Simulation summary

At the revPBE level, AlGaP2 (P-4m2) shows an average volume per atom of 21.5 Å³/atom.